crystal & space group & system & method & remark & E$_{surf}$ [J/m²] \\
\hline
Nb$_{10}$V$_{14}$GaSn$_7$H$_2$ & Cmmm, #65 & (100) facet & PBEsol & - & 2.21 \\
BaY$_2$Te$_4$ & Pnma, #62 & (201) facet & r2SCAN & may be polar & 0.58 \\
Ti$_6$CN$_3$ & P2$_1$/m, #11 & (20$\bar{3}$) facet & r2SCAN & - & 2.20 \\
Sr$_2$Ca$_2$MnTiGe$_2$O$_{12}$ & P1, #1 & (010) facet & r2SCAN & - & 1.17 \\
BaYCuFeO$_5$ & P4/nmm, #129 & (113) facet & r2SCAN+U & may be polar & 1.14 \\
MgAl$_6$As$_4$Te$_4$ & F$\bar{4}$3m, #216 & (331) facet & r2SCAN & may be polar & 0.74 \\
Co$_8$NiGe & Cmmm, #65 & (131) facet & r2SCAN & - & 2.22 \\
Ti$_2$O$_3$ & Im$\bar{3}$m, #229 & (310) facet & r2SCAN & - & 1.01 \\
GeO$_2$ & Fd$\bar{3}$m, #227 & (110) facet & r2SCAN & - & 0.96 \\
CsSi & I4$_1$/acd, #142 & (001) facet & r2SCAN & - & 0.23 \\